Relaxed structures from a DFT study of the etch step (*Ge)GeBr3 + HCl(g) → *GeH + GeBr3Cl(g) (HCl breaking the last Ge-Ge back bond; once the site has reacted with 2 Br2) on Ge(100)-(2×1), with one Br on each dimer atom

They can include metastable forms, forms that only their symmetry keeps from distorting, and reference structures, such as a clean host or a free molecule. Many lattices were held, and may come from another functional. Learned potentials proposed many of the starting structures, and made any amorphous part.

A slab (12 Br, 1 Cl, 56 Ge and 17 H atoms), relaxed in r2SCAN+rVV10 with the first 32 atoms held:
86
Lattice="11.3135 0 0 0 11.3135 0 0 0 30" pbc="T T F"
H 3.677 0.849 6.007
H 9.331 0.846 6
H 4.808 1.98 6.007
H 10.467 1.982 6
H 0.846 3.674 6
H 6.505 3.677 6.007
H 1.982 4.811 6
H 7.637 4.808 6.007
H 3.674 6.503 6
H 9.334 6.505 6.007
H 4.811 7.639 6
H 10.465 7.637 6.007
H 0.849 9.334 6.007
H 6.503 9.331 6
H 1.98 10.465 6.007
H 7.639 10.467 6
Ge 2.828 0 6.937
Ge 8.485 0 6.937
Ge 0 2.828 6.937
Ge 5.657 2.828 6.937
Ge 2.828 5.657 6.937
Ge 8.485 5.657 6.937
Ge 0 8.485 6.937
Ge 5.657 8.485 6.937
Ge 1.414 1.414 8.352
Ge 7.071 1.414 8.352
Ge 4.243 4.243 8.352
Ge 9.899 4.243 8.352
Ge 1.414 7.071 8.352
Ge 7.071 7.071 8.352
Ge 4.243 9.899 8.352
Ge 9.899 9.899 8.352
Ge 0.006 5.634 9.74
Ge 5.668 0.008 9.796
Ge 11.295 0.015 9.76
Ge 2.828 2.83 9.759
Ge 8.502 2.812 9.777
Ge 5.633 5.681 9.763
Ge 2.853 8.454 9.763
Ge 8.467 8.506 9.756
Ge 7.104 4.298 11.122
Ge 9.919 7.079 11.09
Ge 1.436 9.912 11.099
Ge 4.273 1.49 11.195
Ge 1.368 4.186 11.181
Ge 7.054 9.869 11.241
Ge 9.89 1.389 11.252
Ge 4.249 7.072 11.257
Ge 8.517 5.717 12.528
Ge 0.013 8.49 12.481
Ge 2.849 11.307 12.505
Ge 5.715 2.963 12.607
Ge 2.744 5.607 12.591
Ge 0.023 2.757 12.705
Ge 5.754 8.395 12.727
Ge 8.474 11.276 12.694
Ge 7.001 1.438 14.02
Ge 9.887 4.279 13.963
Ge 1.363 7.076 13.983
Ge 4.243 9.899 13.96
Ge 1.405 1.21 14.091
Ge 4.035 4.127 14.053
Ge 9.916 9.792 14.072
Ge 6.814 6.633 14.163
Ge 8.88 7.717 14.82
Ge 10.795 6.144 15.241
Ge 2.422 8.889 15.222
Ge 5.144 0.453 15.282
Ge 3.279 2.151 15.314
Ge 8.392 2.939 15.337
Ge 0.565 10.561 15.35
Br 4.188 5.694 15.82
Br 9.813 1.721 16.686
Br 7.128 4.144 16.854
Br 5.837 0.02 17.448
Br 3.141 8.448 17.386
Br 2.734 2.643 17.517
Br 11.236 5.76 17.48
Br 7.849 7.985 17.57
Br 0.269 10.565 17.662
H 4.099 4.657 18.612
Cl 4.571 5.459 19.503
Ge 8.265 7.66 19.848
Br 8.395 5.443 20.298
Br 10.19 8.688 20.478
Br 6.477 8.609 20.895

A slab (12 Br, 1 Cl, 56 Ge and 17 H atoms), relaxed in r2SCAN+rVV10 with the first 32 atoms held:
86
Lattice="11.3135 0 0 0 11.3135 0 0 0 30" pbc="T T F"
H 3.677 0.849 6.007
H 9.331 0.846 6
H 4.808 1.98 6.007
H 10.467 1.982 6
H 0.846 3.674 6
H 6.505 3.677 6.007
H 1.982 4.811 6
H 7.637 4.808 6.007
H 3.674 6.503 6
H 9.334 6.505 6.007
H 4.811 7.639 6
H 10.465 7.637 6.007
H 0.849 9.334 6.007
H 6.503 9.331 6
H 1.98 10.465 6.007
H 7.639 10.467 6
Ge 2.828 0 6.937
Ge 8.485 0 6.937
Ge 0 2.828 6.937
Ge 5.657 2.828 6.937
Ge 2.828 5.657 6.937
Ge 8.485 5.657 6.937
Ge 0 8.485 6.937
Ge 5.657 8.485 6.937
Ge 1.414 1.414 8.352
Ge 7.071 1.414 8.352
Ge 4.243 4.243 8.352
Ge 9.899 4.243 8.352
Ge 1.414 7.071 8.352
Ge 7.071 7.071 8.352
Ge 4.243 9.899 8.352
Ge 9.899 9.899 8.352
Ge 0.004 5.641 9.74
Ge 5.662 0.019 9.795
Ge 11.299 0.013 9.769
Ge 2.824 2.835 9.761
Ge 8.511 2.792 9.766
Ge 5.635 5.676 9.756
Ge 2.849 8.461 9.766
Ge 8.466 8.51 9.754
Ge 7.085 4.254 11.087
Ge 9.922 7.092 11.091
Ge 1.428 9.901 11.116
Ge 4.259 1.488 11.201
Ge 1.366 4.195 11.182
Ge 4.234 7.05 11.25
Ge 7.072 9.904 11.231
Ge 9.897 1.393 11.267
Ge 8.519 5.65 12.43
Ge 0.005 8.495 12.508
Ge 2.837 11.311 12.515
Ge 5.701 2.962 12.606
Ge 2.733 5.611 12.609
Ge 0.02 2.785 12.72
Ge 5.691 8.471 12.667
Ge 8.487 11.287 12.726
Ge 7.196 7.017 13.919
Ge 7.008 1.466 14.029
Ge 9.882 4.329 13.968
Ge 1.362 7.089 14.005
Ge 4.237 9.934 13.998
Ge 1.419 1.245 14.1
Ge 4.03 4.139 14.068
Ge 9.962 9.815 14.092
H 6.407 6.041 14.774
Ge 2.411 8.912 15.239
Ge 5.159 0.488 15.301
Ge 3.288 2.172 15.334
Ge 8.4 2.975 15.342
Ge 10.802 6.173 15.288
Ge 8.99 7.919 15.276
Ge 0.583 10.617 15.367
Br 4.173 5.709 15.823
Br 9.79 1.688 16.655
Br 7.201 4.216 16.877
Br 8.299 8.325 17.438
Br 3.113 8.448 17.398
Br 5.824 0.046 17.464
Br 2.778 2.67 17.522
Br 0.015 5.57 17.45
Br 0.34 10.651 17.684
Cl 5.376 6.244 19.171
Br 7.774 8.075 21.125
Ge 6.061 6.576 21.158
Br 6.774 4.6 22.025
Br 4.334 7.41 22.383

A slab (12 Br, 1 Cl, 56 Ge and 17 H atoms), relaxed in r2SCAN+rVV10 with the first 32 atoms held:
86
Lattice="11.3135 0 0 0 11.3135 0 0 0 30" pbc="T T F"
H 3.677 0.849 6.007
H 9.331 0.846 6
H 4.808 1.98 6.007
H 10.467 1.982 6
H 0.846 3.674 6
H 6.505 3.677 6.007
H 1.982 4.811 6
H 7.637 4.808 6.007
H 3.674 6.503 6
H 9.334 6.505 6.007
H 4.811 7.639 6
H 10.465 7.637 6.007
H 0.849 9.334 6.007
H 6.503 9.331 6
H 1.98 10.465 6.007
H 7.639 10.467 6
Ge 2.828 0 6.937
Ge 8.485 0 6.937
Ge 0 2.828 6.937
Ge 5.657 2.828 6.937
Ge 2.828 5.657 6.937
Ge 8.485 5.657 6.937
Ge 0 8.485 6.937
Ge 5.657 8.485 6.937
Ge 1.414 1.414 8.352
Ge 7.071 1.414 8.352
Ge 4.243 4.243 8.352
Ge 9.899 4.243 8.352
Ge 1.414 7.071 8.352
Ge 7.071 7.071 8.352
Ge 4.243 9.899 8.352
Ge 9.899 9.899 8.352
Ge 2.818 2.829 9.749
Ge 11.26 5.673 9.75
Ge 11.307 0.02 9.757
Ge 8.509 2.819 9.773
Ge 5.648 5.684 9.764
Ge 2.883 8.459 9.768
Ge 8.453 8.49 9.757
Ge 5.677 11.293 9.798
Ge 1.318 4.2 11.119
Ge 7.12 4.309 11.123
Ge 1.472 9.929 11.08
Ge 9.887 1.391 11.241
Ge 4.28 1.469 11.159
Ge 9.851 7.1 11.172
Ge 4.293 7.074 11.279
Ge 7.043 9.804 11.271
Ge 0.022 8.553 12.437
Ge 5.743 2.92 12.532
Ge 2.709 5.629 12.472
Ge 2.894 11.306 12.51
Ge 8.427 5.702 12.645
Ge 8.489 11.225 12.641
Ge 11.309 2.806 12.683
Ge 5.72 8.405 12.895
Ge 7.01 1.352 13.935
Ge 4.036 4.14 13.859
Ge 1.374 7.126 13.872
Ge 1.462 1.321 14
Ge 9.893 4.329 14.019
Ge 10.031 9.887 14.026
Ge 4.218 9.937 14.112
Ge 7.228 7.018 14.441
Ge 8.384 2.839 15.248
Ge 2.295 8.942 15.231
Ge 5.121 0.565 15.313
Ge 3.301 2.282 15.253
Ge 10.948 6.157 15.257
Ge 0.621 10.784 15.323
Br 4.08 5.949 15.436
Ge 9.291 8.03 15.398
Br 6.454 3.646 16.356
Br 9.544 1.782 16.909
Ge 6.515 6.426 16.902
Br 6.179 8.744 17.072
Br 0.544 5.376 17.219
Br 3.042 3.001 17.416
Br 2.656 8.329 17.422
Br 9.641 9.064 17.449
Br 0.93 0.09 17.547
Br 5.628 0.463 17.57
Br 8.571 5.838 17.925
Br 5.167 5.798 18.728
H 8.032 7.562 19.85
Cl 7.74 8.452 20.731

A slab (12 Br, 1 Cl, 56 Ge and 17 H atoms), relaxed in r2SCAN+rVV10 with the first 32 atoms held:
86
Lattice="11.3135 0 0 0 11.3135 0 0 0 30" pbc="T T F"
H 3.677 0.849 6.007
H 9.331 0.846 6
H 4.808 1.98 6.007
H 10.467 1.982 6
H 0.846 3.674 6
H 6.505 3.677 6.007
H 1.982 4.811 6
H 7.637 4.808 6.007
H 3.674 6.503 6
H 9.334 6.505 6.007
H 4.811 7.639 6
H 10.465 7.637 6.007
H 0.849 9.334 6.007
H 6.503 9.331 6
H 1.98 10.465 6.007
H 7.639 10.467 6
Ge 2.828 0 6.937
Ge 8.485 0 6.937
Ge 0 2.828 6.937
Ge 5.657 2.828 6.937
Ge 2.828 5.657 6.937
Ge 8.485 5.657 6.937
Ge 0 8.485 6.937
Ge 5.657 8.485 6.937
Ge 1.414 1.414 8.352
Ge 7.071 1.414 8.352
Ge 4.243 4.243 8.352
Ge 9.899 4.243 8.352
Ge 1.414 7.071 8.352
Ge 7.071 7.071 8.352
Ge 4.243 9.899 8.352
Ge 9.899 9.899 8.352
Ge 0.005 5.634 9.74
Ge 5.668 0.008 9.796
Ge 11.296 0.014 9.759
Ge 2.828 2.83 9.757
Ge 8.503 2.812 9.779
Ge 5.633 5.682 9.762
Ge 2.854 8.454 9.763
Ge 8.467 8.507 9.757
Ge 7.105 4.302 11.122
Ge 9.917 7.079 11.093
Ge 1.436 9.911 11.098
Ge 4.272 1.49 11.192
Ge 1.368 4.185 11.177
Ge 7.054 9.871 11.242
Ge 9.89 1.385 11.251
Ge 4.252 7.073 11.257
Ge 8.514 5.72 12.536
Ge 0.013 8.49 12.48
Ge 2.852 11.305 12.502
Ge 5.715 2.964 12.6
Ge 2.747 5.605 12.585
Ge 0.027 2.752 12.7
Ge 5.76 8.393 12.728
Ge 8.474 11.275 12.698
Ge 6.997 1.442 14.017
Ge 4.034 4.122 14.048
Ge 9.888 4.272 13.955
Ge 1.367 7.074 13.976
Ge 4.243 9.894 13.958
Ge 1.406 1.207 14.087
Ge 9.912 9.783 14.073
Ge 6.814 6.635 14.177
Ge 8.886 7.708 14.84
Ge 10.806 6.13 15.232
Ge 2.418 8.888 15.219
Ge 5.143 0.451 15.274
Ge 3.28 2.149 15.313
Ge 8.387 2.943 15.335
Ge 0.562 10.562 15.343
Br 4.175 5.686 15.818
Br 9.78 1.696 16.686
Br 7.148 4.182 16.848
Br 5.844 0.008 17.436
Br 3.122 8.434 17.386
Br 2.752 2.637 17.521
Br 11.272 5.707 17.459
Br 8.068 8.171 17.653
Br 0.297 10.601 17.659
H 4.111 4.719 18.575
Cl 4.642 5.469 19.478
Ge 8.611 7.652 19.866
Br 8.451 5.421 20.216
Br 10.695 8.372 20.401
Br 7.05 8.769 21.09
